rev-vdW-DF2 gives a sheet of Tl2O in R-3m (1 layer) an energy of cleavage of 0.29 J m-2.
PET-MAD-S 1.6+D3(BJ) (machine-learned potential) predicts that a sheet of WSTe in P63mc (1 layer) has an energy of cleavage of 0.48 J m-2.